DFT results

GaAs/ZnSeTe (Te fraction 0.25) (substrate: GaAs(110)); HSE06 + SOC; hole barrier from the first layer into the second 0.480 eV; computed first layer's gap 1.304 eV; computed second layer's gap 1.953 eV
crystalline NbRu gate on amorphous ZrO2; r2SCAN (remark: a learned potential made the glass; this method failed its lab check); effective work function 4.026 eV
monolayer BiOCl on In(101); r²SCAN+rVV10; unrelaxed work of separation 0.285 J/m²; spacing 3.287 Å; work function of the contact 3.927 eV; change of vacuum level on adding the sheet 0.413 eV
interface between NiGa and BeTe(001); r2SCAN; interface energy 0.92 J/m²